Calculated properties

We ran r2SCAN+D4 on a neutral Se monovacancy (next to 2 Bi and 4 Sb) in a sheet of BiSb$_3$Se$_3$Te$_3$ (supercell size: 20 atoms, reference: pure elements) (remark: doubtful: it includes the strain energy of another functional's geometry) and found that its formation energy E$_f$ is 2.05 eV.
We ran PET-OMAD-S (machine-learned potential) on a neutral Ge monovacancy in Ti$_2$SiGe (C2/m, No. 12) (supercell size: 32 atoms, reference: pure elements) and found that its formation energy E$_f$ is 2.13 eV.
We ran PW91 on a neutral As-on-Sb antisite in Ga$_3$Al$_3$As$_5$Sb (P3m1, No. 156) (supercell size: 48 atoms, reference: pure elements) (remark: doubtful: it includes the strain energy of another functional's geometry) and found that its formation energy E$_f$ is -0.76 eV.
When a neutral S monovacancy (next to 1 Li and 3 Zr) in lithium copper zirconium sulfide LiCuZr$_4$S$_8$ (I$\bar{4}$m2, No. 119) (supercell size: 28 atoms, reference: pure elements) is calculated with DFT-r2SCAN (remark: doubtful: it includes the strain energy of another functional's geometry), the formation energy E$_f$ is 4.16 eV.
We ran SCAN on a neutral Pt monovacancy in half-Heusler TiPtSn (supercell size: 24 atoms, reference: pure elements) (remark: doubtful: it includes the strain energy of another functional's geometry) and found that its formation energy E$_f$ is 4.68 eV.
We ran SevenNet-l3i5 (machine-learned potential) on a neutral O monovacancy in magnesium calcium oxide MgCaO$_2$ (R$\bar{3}$m, No. 166) (supercell size: 28 atoms, reference: pure elements) and found that its formation energy E$_f$ is 7.28 eV.
We ran DFT-PBE on a neutral Al vacancy (site 2 of 3) in TiTaAgAl3 (Amm2) (36-atom cell, from the pure elements) and found that its formation energy E$_f$ is 2.30 eV.
We ran SevenNet-0 (machine-learned potential) on a neutral W monovacancy (next to 5 Se and 1 Te) in WSeTe (Pm, No. 6) (supercell size: 24 atoms, reference: pure elements) (remark: doubtful: it includes the strain energy of another functional's geometry) and found that its formation energy E$_f$ is 2.17 eV.
We ran vdW-DF-cx on a neutral Si monovacancy in WMoCSi (P3m1, No. 156) (supercell size: 36 atoms, reference: pure elements) (remark: doubtful: it includes the strain energy of another functional's geometry) and found that its formation energy E$_f$ is 1.81 eV.
When a neutral O monovacancy (next to 1 Al and 1 Nb) in lead aluminum niobium oxide Pb$_2$AlNbO$_6$ (P4/mmm, No. 123) (supercell size: 30 atoms, reference: pure elements) is calculated with PW91 (remark: doubtful: it includes the strain energy of another functional's geometry), the formation energy E$_f$ is 5.22 eV.
We ran DFT-PBEsol on a neutral As monovacancy in rock-salt scandium arsenide (As-rich environment, 32 atoms per supercell) and found that its formation energy E$_f$ is 3.07 eV.
We ran DFT-PBEsol on neutral interstitial C in ScSn$_3$ intermetallic (P6$_3$/mmc, No. 194) (Sc-rich environment, 24 atoms per supercell) and found that its formation energy E$_f$ is 1.76 eV.
When neutral interstitial O in Zn$_2$SnGeO$_6$ (R3, No. 146) (supercell size: 40 atoms, reference: pure elements) is calculated with DFT-PBE, the formation energy E$_f$ is 2.43 eV.
We ran DFT-r2SCAN on a neutral Se vacancy (next to 3 W) in WVSe4 (P-6m2) (24-atom cell, from the pure elements) (remark: doubtful: it includes the strain energy of another functional's geometry) and found that its formation energy E$_f$ is 2.95 eV.
When a neutral Ta vacancy in TaMoS3Se (P3m1) (24-atom cell, from the pure elements) is calculated with r2SCAN+D3(BJ), the formation energy E$_f$ is 4.28 eV.
We ran DFT-PBE on a neutral Si monovacancy (site 3 of 4) in zirconium titanium silicide ZrTiSi$_4$ (Amm2, No. 38) (supercell size: 54 atoms, reference: pure elements) (remark: doubtful: it includes the strain energy of another functional's geometry) and found that its formation energy E$_f$ is 1.25 eV.
When a neutral S-on-Se antisite (site 1 of 3) in Sn2SSe3 (P3m1) (24-atom cell, from the pure elements) is calculated with PBE+D3(BJ), the formation energy E$_f$ is -0.25 eV.
We ran DFT-PBEsol on a neutral Hg monovacancy in Hg$_2$SSe (P$\bar{4}$m2, No. 115) (supercell size: 32 atoms, reference: pure elements) and found that its formation energy E$_f$ is 1.88 eV.
When a neutral O monovacancy (4-fold site) in sodium metasilicate (Cmc2$_1$, No. 36) (supercell size: 36 atoms, reference: pure elements) is calculated with DFT (LDA) (remark: doubtful: it includes the strain energy of another functional's geometry), the formation energy E$_f$ is 6.31 eV.
When neutral Se_{Hf} in HfMoSe₃Te (P3m1) (24 atoms per supercell, pure elements as reference) is calculated with SCAN (remark: doubtful: it includes the strain energy of another functional's geometry), the formation energy E$_f$ is 3.03 eV.
We ran MACE-MPA-0 (machine-learned potential) on a neutral Cu-on-Ta antisite in sulvanite-type copper tantalum selenide (supercell size: 32 atoms, reference: pure elements) and found that its formation energy E$_f$ is 3.79 eV.
We ran DFT-r2SCAN on a neutral Co monovacancy in hexagonal barium cobaltite (supercell size: 30 atoms, reference: pure elements) and found that its formation energy E$_f$ is 5.50 eV.
We ran MACE-MPA-0+D3(BJ) (machine-learned potential) on a neutral Mg monovacancy in magnesium mercury sulfide MgHgS$_2$ (R3m, No. 160) (supercell size: 28 atoms, reference: pure elements) and found that its formation energy E$_f$ is 4.82 eV.
When a neutral Zn monovacancy in B2 AuZn (Pm$\bar{3}$m, No. 221) (Zn-rich environment, 32 atoms per supercell) is calculated with PET-OMAD-S (machine-learned potential), the formation energy E$_f$ is 0.79 eV.
We ran PET-OMAD-S (machine-learned potential) on neutral interstitial H in CdMgSSe (R3m, No. 160) (supercell size: 28 atoms, reference: pure elements) and found that its formation energy E$_f$ is 1.16 eV.
We ran DFT-PBEsol on a neutral Rb monovacancy (8-fold site) in rubidium hafnium oxide Rb$_2$Hf$_2$O$_5$ (P4/mmm, No. 123) (supercell size: 36 atoms, reference: pure elements) (remark: doubtful: it includes the strain energy of another functional's geometry) and found that its formation energy E$_f$ is 3.49 eV.
We ran DFT-PBEsol on a neutral Zn monovacancy in LaPd$_2$Zn intermetallic (P6$_3$/mmc, No. 194) (supercell size: 32 atoms, reference: pure elements) and found that its formation energy E$_f$ is 1.90 eV.
We ran DFT-PBEsol on a neutral O interstitial in hexagonal Li3Sb (P63/mmc) (24-atom cell, Sb-rich) and found that its formation energy E$_f$ is -2.55 eV.
When a neutral Te-on-Bi antisite in SnBiSbTe4 (R3m) (28-atom cell, from the pure elements) is calculated with rev-vdW-DF2, the formation energy E$_f$ is 1.19 eV.
When a neutral Li-on-Co antisite in lithium aluminum cobalt selenide LiAlCo$_4$Se$_8$ (F$\bar{4}$3m, No. 216) (supercell size: 28 atoms, reference: pure elements) is calculated with MACE-MPA-0 (machine-learned potential), the formation energy E$_f$ is -0.43 eV.
When a neutral O monovacancy (site 3 of 3) in n = 2 Ruddlesden–Popper Sr$_3$Ti$_2$O$_7$ (supercell size: 48 atoms, reference: pure elements) is calculated with SevenNet-0 (machine-learned potential), the formation energy E$_f$ is 4.52 eV.
When a neutral C-on-Ge antisite (next to 3 C) in Ge$_3$C (R3m, No. 160) (Ge-rich environment, 28 atoms per supercell) is calculated with DFT-PBE (remark: doubtful: it includes the strain energy of another functional's geometry), the formation energy E$_f$ is 1.84 eV.